{"formula": "Cr–Cs pair (neutral atoms, isolated)", "case": "different orbitals for different spins, lowest state found", "xc": "scalar-relativistic r2SCAN", "⟨S²⟩ value at R = 0.3 Å": 0.76, "⟨S²⟩ value at R = 0.35 Å": 0.76, "⟨S²⟩ value at R = 0.4 Å": 4.76, "⟨S²⟩ value at R = 0.45 Å": 0.76, "⟨S²⟩ value at R = 0.5 Å": 0.76, "⟨S²⟩ value at R = 0.6 Å": 0.75}
{"formula": "an isolated pair of neutral Al and P atoms", "case": "lowest electronic state found, spin-unrestricted", "xc": "scalar-relativistic r2SCAN", "⟨S²⟩ value at R = 0.4 Å": 6.01, "⟨S²⟩ value at R = 0.45 Å": 0.00, "⟨S²⟩ value at R = 0.5 Å": 0.31, "⟨S²⟩ value at R = 0.6 Å": 0.00, "⟨S²⟩ value at R = 0.7 Å": 0.00, "⟨S²⟩ value at R = 0.8 Å": 0.00}
{"formula": "Br–Nb pair (neutral atoms, isolated)", "case": "different orbitals for different spins, lowest state found", "xc": "scalar-relativistic r2SCAN", "⟨S²⟩ value at R = 0.7 Å": 0.00, "⟨S²⟩ value at R = 0.8 Å": 0.00, "⟨S²⟩ value at R = 0.9 Å": 0.00, "⟨S²⟩ value at R = 1 Å": 0.00, "⟨S²⟩ value at R = 1.1 Å": 0.00, "⟨S²⟩ value at R = 1.2 Å": 2.01}
{"formula": "He–Nb pair (neutral atoms, isolated)", "case": "different orbitals for different spins, lowest state found", "xc": "scalar-relativistic r2SCAN", "⟨S²⟩ value at R = 0.7 Å": 8.75, "⟨S²⟩ value at R = 0.8 Å": 8.75, "⟨S²⟩ value at R = 0.9 Å": 8.75, "⟨S²⟩ value at R = 1 Å": 8.75, "⟨S²⟩ value at R = 1.1 Å": 8.75, "⟨S²⟩ value at R = 1.2 Å": 8.75}
{"formula": "an isolated pair of neutral Si and S atoms", "case": "lowest electronic state found, spin-unrestricted", "xc": "scalar-relativistic r2SCAN", "⟨S²⟩ value at R = 0.125 Å": 0.00, "⟨S²⟩ value at R = 0.15 Å": 0.00, "⟨S²⟩ value at R = 0.2 Å": 0.00, "⟨S²⟩ value at R = 0.25 Å": 0.00, "⟨S²⟩ value at R = 0.3 Å": 2.01, "⟨S²⟩ value at R = 0.35 Å": 2.01}
{"formula": "Ag–Ta pair (neutral atoms, isolated)", "case": "different orbitals for different spins, lowest state found", "xc": "scalar-relativistic r2SCAN", "⟨S²⟩ value at R = 0.4 Å": 6.01, "⟨S²⟩ value at R = 0.45 Å": 6.01, "⟨S²⟩ value at R = 0.5 Å": 6.01, "⟨S²⟩ value at R = 0.6 Å": 12, "⟨S²⟩ value at R = 0.7 Å": 12, "⟨S²⟩ value at R = 0.8 Å": 6.04}
{"formula": "an isolated pair of neutral Si and Ge atoms", "case": "lowest electronic state found, spin-unrestricted", "xc": "scalar-relativistic r2SCAN", "⟨S²⟩ value at R = 1.1 Å": 0.00, "⟨S²⟩ value at R = 1.2 Å": 0.00, "⟨S²⟩ value at R = 1.3 Å": 0.00, "⟨S²⟩ value at R = 1.4 Å": 0.00, "⟨S²⟩ value at R = 1.5 Å": 0.00, "⟨S²⟩ value at R = 1.6 Å": 0.00}
{"formula": "Cl–Ag pair (neutral atoms, isolated)", "case": "different orbitals for different spins, lowest state found", "xc": "scalar-relativistic r2SCAN", "⟨S²⟩ value at R = 1.2 Å": 0.00, "⟨S²⟩ value at R = 1.3 Å": 0.00, "⟨S²⟩ value at R = 1.4 Å": 0.00, "⟨S²⟩ value at R = 1.5 Å": 0.00, "⟨S²⟩ value at R = 1.6 Å": 0.00, "⟨S²⟩ value at R = 1.8 Å": 0.00}
{"formula": "an isolated pair of neutral Si and Ar atoms", "case": "lowest electronic state found, spin-unrestricted", "xc": "scalar-relativistic r2SCAN", "⟨S²⟩ value at R = 2.8 Å": 2.01}
{"formula": "Al–Cr pair (neutral atoms, isolated)", "case": "different orbitals for different spins, lowest state found", "xc": "scalar-relativistic r2SCAN", "⟨S²⟩ value at R = 1.6 Å": 4.28, "⟨S²⟩ value at R = 1.8 Å": 9.10, "⟨S²⟩ value at R = 2 Å": 9.30, "⟨S²⟩ value at R = 2.2 Å": 9.46, "⟨S²⟩ value at R = 2.4 Å": 8.94}
{"formula": "Fe–Nb pair (neutral atoms, isolated)", "case": "different orbitals for different spins, lowest state found", "xc": "scalar-relativistic r2SCAN", "⟨S²⟩ value at R = 0.6 Å": 3.76, "⟨S²⟩ value at R = 0.7 Å": 0.80, "⟨S²⟩ value at R = 0.8 Å": 0.79, "⟨S²⟩ value at R = 0.9 Å": 0.82, "⟨S²⟩ value at R = 1 Å": 0.89, "⟨S²⟩ value at R = 1.1 Å": 0.98}
{"formula": "Mn–Hg pair (neutral atoms, isolated)", "case": "different orbitals for different spins, lowest state found", "xc": "scalar-relativistic r2SCAN", "⟨S²⟩ value at R = 2.2 Å": 8.78, "⟨S²⟩ value at R = 2.4 Å": 8.78, "⟨S²⟩ value at R = 2.6 Å": 8.78, "⟨S²⟩ value at R = 2.8 Å": 8.78}
{"formula": "Sr–Re pair (neutral atoms, isolated)", "case": "different orbitals for different spins, lowest state found", "xc": "scalar-relativistic r2SCAN", "⟨S²⟩ value at R = 2.4 Å": 4.05, "⟨S²⟩ value at R = 2.6 Å": 4.29}
{"formula": "Cs–Pt pair (neutral atoms, isolated)", "case": "different orbitals for different spins, lowest state found", "xc": "scalar-relativistic r2SCAN", "⟨S²⟩ value at R = 1.5 Å": 0.76, "⟨S²⟩ value at R = 1.6 Å": 0.76, "⟨S²⟩ value at R = 1.8 Å": 0.76, "⟨S²⟩ value at R = 2 Å": 0.76, "⟨S²⟩ value at R = 2.2 Å": 0.76, "⟨S²⟩ value at R = 2.4 Å": 0.76}
{"formula": "O–Ba pair (neutral atoms, isolated)", "case": "different orbitals for different spins, lowest state found", "xc": "scalar-relativistic r2SCAN", "⟨S²⟩ value at R = 0.2 Å": 2.00, "⟨S²⟩ value at R = 0.25 Å": 1.01, "⟨S²⟩ value at R = 0.3 Å": 2.00, "⟨S²⟩ value at R = 0.35 Å": 2.00, "⟨S²⟩ value at R = 0.4 Å": 2.01, "⟨S²⟩ value at R = 0.45 Å": 1.01}
{"formula": "an isolated pair of neutral He and Mg atoms", "case": "lowest electronic state found, spin-unrestricted", "xc": "scalar-relativistic r2SCAN", "⟨S²⟩ value at R = 0.05 Å": 2.01, "⟨S²⟩ value at R = 0.07 Å": 2.01, "⟨S²⟩ value at R = 0.1 Å": 2.01, "⟨S²⟩ value at R = 0.125 Å": 2.01, "⟨S²⟩ value at R = 0.15 Å": 2.01, "⟨S²⟩ value at R = 0.2 Å": 2.01}
{"formula": "single gas-phase pair of neutral Au atoms", "case": "different orbitals for different spins, lowest state found", "xc": "scalar-relativistic r2SCAN", "⟨S²⟩ value at R = 1 Å": 0.00, "⟨S²⟩ value at R = 1.1 Å": 6.01, "⟨S²⟩ value at R = 1.2 Å": 6.01, "⟨S²⟩ value at R = 1.3 Å": 0.38, "⟨S²⟩ value at R = 1.4 Å": 0.00, "⟨S²⟩ value at R = 1.5 Å": 0.00}
{"formula": "an isolated pair of neutral Sn and Re atoms", "case": "lowest electronic state found, spin-unrestricted", "xc": "scalar-relativistic r2SCAN", "⟨S²⟩ value at R = 0.4 Å": 3.76, "⟨S²⟩ value at R = 0.45 Å": 1.76, "⟨S²⟩ value at R = 0.5 Å": 3.76, "⟨S²⟩ value at R = 0.6 Å": 0.75, "⟨S²⟩ value at R = 0.7 Å": 0.75, "⟨S²⟩ value at R = 0.8 Å": 0.75}
{"formula": "H–Ne pair (neutral atoms, isolated)", "case": "different orbitals for different spins, lowest state found", "xc": "scalar-relativistic r2SCAN", "⟨S²⟩ value at R = 0.05 Å": 0.75, "⟨S²⟩ value at R = 0.07 Å": 0.75, "⟨S²⟩ value at R = 0.1 Å": 0.75, "⟨S²⟩ value at R = 0.125 Å": 0.75, "⟨S²⟩ value at R = 0.15 Å": 0.75, "⟨S²⟩ value at R = 0.2 Å": 0.75}
{"formula": "Zr–Te pair (neutral atoms, isolated)", "case": "different orbitals for different spins, lowest state found", "xc": "scalar-relativistic r2SCAN", "⟨S²⟩ value at R = 1.4 Å": 2.52, "⟨S²⟩ value at R = 1.5 Å": 6.02, "⟨S²⟩ value at R = 1.6 Å": 6.02, "⟨S²⟩ value at R = 1.8 Å": 2.01, "⟨S²⟩ value at R = 2 Å": 2.01, "⟨S²⟩ value at R = 2.2 Å": 2.02}
{"formula": "Ar–Sb pair (neutral atoms, isolated)", "case": "different orbitals for different spins, lowest state found", "xc": "scalar-relativistic r2SCAN", "⟨S²⟩ value at R = 2 Å": 0.76, "⟨S²⟩ value at R = 2.2 Å": 0.76, "⟨S²⟩ value at R = 2.4 Å": 0.76, "⟨S²⟩ value at R = 2.6 Å": 3.75, "⟨S²⟩ value at R = 2.8 Å": 3.75, "⟨S²⟩ value at R = 3 Å": 3.75}
{"formula": "Y–Lu pair (neutral atoms, isolated)", "case": "different orbitals for different spins, lowest state found", "xc": "scalar-relativistic r2SCAN", "⟨S²⟩ value at R = 0.35 Å": 2.01, "⟨S²⟩ value at R = 0.4 Å": 2.01, "⟨S²⟩ value at R = 0.45 Å": 2.01, "⟨S²⟩ value at R = 0.5 Å": 2.15, "⟨S²⟩ value at R = 0.6 Å": 2.07, "⟨S²⟩ value at R = 0.7 Å": 2.02}
{"formula": "Ar–La pair (neutral atoms, isolated)", "case": "different orbitals for different spins, lowest state found", "xc": "scalar-relativistic r2SCAN", "⟨S²⟩ value at R = 2 Å": 0.78, "⟨S²⟩ value at R = 2.2 Å": 1.46, "⟨S²⟩ value at R = 2.4 Å": 1.51, "⟨S²⟩ value at R = 2.6 Å": 1.55, "⟨S²⟩ value at R = 2.8 Å": 1.57, "⟨S²⟩ value at R = 3 Å": 3.75}
{"formula": "Mo–Ag pair (neutral atoms, isolated)", "case": "different orbitals for different spins, lowest state found", "xc": "scalar-relativistic r2SCAN", "⟨S²⟩ value at R = 0.3 Å": 3.77, "⟨S²⟩ value at R = 0.35 Å": 3.76, "⟨S²⟩ value at R = 0.4 Å": 0.81, "⟨S²⟩ value at R = 0.45 Å": 3.89, "⟨S²⟩ value at R = 0.5 Å": 8.78, "⟨S²⟩ value at R = 0.6 Å": 3.81}